ωB97M-V//r²SCAN+rVV10 gives CF2 adsorbed on the hydroxylated (010) surface of β-Ga2O3 bearing 5.8 terminal OH/nm² and 5.8 bridging OH/nm² (coverage 0.73 per nm², reacted: CHOF2 (with OH from the surface, on Ga)) (remark: not checked against measurements; other products may be lower) an energy of reactive adsorption from the gas phase, negative for exothermic adsorption of -1.71 eV.

RPBE-D3//r²SCAN+rVV10 predicts that H2S on unpassivated Si(111) (2×2) with adatoms and rest atoms (coverage 0.65 per nm², reacted: split into SH (on Si) and H (on Si), 1 S-H bond opened) (remark: the same calculation in r2SCAN+rVV10 missed its lab check; other products may be lower) has an energy of reactive adsorption from the gas phase, negative for exothermic adsorption of -2.01 eV.

rev-vdW-DF2//r²SCAN+rVV10 predicts that H2O2(ads) on Si0.5Ge0.5(100)-(2×1)-H, with two H per dimer, one on each atom (coverage 0.82 per nm², reacted: split into 2 × OH (on Si), 1 O-O bond opened) (remark: not checked against measurements; one random arrangement of the alloy; other products may be lower) has an energy of reactive adsorption from the gas phase, negative for exothermic adsorption of -4.99 eV.

RPBE-D3//r²SCAN+rVV10 predicts that adsorbed HBr on clean AlN(10-10) (coverage 1.08 per nm², reacted: split into Br (on Al) and H (on N), 1 Br-H bond opened) (remark: not checked against measurements; other products may be lower) has an energy of reactive adsorption from the gas phase, negative for exothermic adsorption of -3.31 eV.

RPBE-D3//r²SCAN+rVV10 gives SiCl4 on the fluorinated α-Al2O3 (1-102) face with 8.2 on-top F and 8.2 bridging F per square nanometre (coverage 0.82 per nm², reacted: split into SiCl3 (on F) and Cl (on Al), 1 Si-Cl bond opened) (remark: not checked against measurements; the surface is metastable, as it has a lower form; other products may be lower) an energy of reactive adsorption from the gas phase, negative for exothermic adsorption of -1.43 eV.

RPBE gives MeSH adsorbed on bare Ru(0001) (coverage 0.99 per nm², reacted: split into CH3S (on Ru) and H (on Ru), 1 S-H bond opened) (remark: the same calculation in r2SCAN+rVV10 missed its lab check; other products may be lower) an energy of reactive adsorption from the gas phase, negative for exothermic adsorption of -2.14 eV.

HSE06-D3//r²SCAN+rVV10 predicts that tBuNH2 adsorbed on hydroxylated anatase TiO2(001), with 4.7 terminal OH per nm² (coverage 0.78 per nm², reacted: C4H12N (with H from the surface, unbound)) (remark: not checked against measurements; the real surface's reconstruction is left out; other products may be lower) has an energy of reactive adsorption from the gas phase, negative for exothermic adsorption of -1.41 eV.

rev-vdW-DF2//r²SCAN+rVV10 gives adsorption system of HF on hydroxylated In2O3(111) (bixbyite), 3.4 bridging OH nm^-2 (coverage 0.56 per nm², reacted: split into F (on In) and H (on O), 1 F-H bond opened) (remark: not checked against measurements; other products may be lower) an energy of reactive adsorption from the gas phase, negative for exothermic adsorption of -1.29 eV.